Co₅NiTi (P4/mmm, #123) by r²SCAN (remark: doubtful) → density 7.768 g/cm^3, average nearest-neighbor distance 2.388 angstrom, unit-cell parameter a 3.470 angstrom, unit-cell parameter c 7.125 angstrom, average first-shell bond length around the Co site 2.515 angstrom
TiNb (Fd-3m) by r²SCAN → density 6.660 g/cm^3, average nearest-neighbor distance 2.836 angstrom, unit-cell parameter a 6.548 angstrom, ⟨dNN⟩ (Ti site, 8-fold coordination) 2.836 angstrom
Cd₂MgSeTe₂ (Imm2, #44) by r²SCAN → density 5.001 g/cm^3, average nearest-neighbor distance 2.725 angstrom, unit-cell parameter a 4.521 angstrom, b lattice parameter 4.531 angstrom, unit-cell parameter c 18.91 angstrom, ⟨dNN⟩ (Mg site, 4-fold coordination) 2.699 angstrom
BaCaSn₂Te₄ (P2/m, #10) by r²SCAN → density 5.378 g/cm^3, average nearest-neighbor distance 3.234 angstrom, unit-cell parameter a 8.055 angstrom, b lattice parameter 4.639 angstrom, unit-cell parameter c 8.094 angstrom, conventional unit cell angle β 109.2 degrees
Ga₂GeLi (P4/mmm, #123) by PBEsol → density 5.551 g/cm^3, average nearest-neighbor distance 2.828 angstrom, unit-cell parameter a 3.999 angstrom, unit-cell parameter c 4.098 angstrom, ⟨dNN⟩ (Li site, 12-fold coordination) 2.851 angstrom
Rh₅Ta₃ (Amm2, #38) by r²SCAN → density 14.51 g/cm^3, average nearest-neighbor distance 2.687 angstrom, unit-cell parameter a 4.493 angstrom, b lattice parameter 5.607 angstrom, unit-cell parameter c 9.605 angstrom, ⟨dNN⟩ (Ta site, 12-fold coordination) 2.788 angstrom
AgAlSSe (I2₁2₁2₁, #24) by r²SCAN → density 4.484 g/cm^3, average nearest-neighbor distance 2.370 angstrom, unit-cell parameter a 5.757 angstrom, b lattice parameter 5.953 angstrom, unit-cell parameter c 10.63 angstrom, mean nearest-neighbour (NN) distance of selenium for a coordination number of 4 2.528 angstrom
Pb₄S₄SeZn (R3m, #160) by r²SCAN → density 5.748 g/cm^3, average nearest-neighbor distance 2.650 angstrom, unit-cell parameter a 4.050 angstrom, unit-cell parameter c 67.20 angstrom, ⟨dNN⟩ (Pb site, 4-fold coordination) 2.899 angstrom